Crystal & Space group & System & Theory & E_vac − E_VBM [eV] \\
\hline
In5As2Sb3 & R3m & (11-20) surface, 6.7 Å film & HSE & 5.10 \\
orthorhombic magnesium silicon nitride (010) surface & Pna2_1, no. 33 & 16.2 Å film & HSE06@PBE & 6.41 \\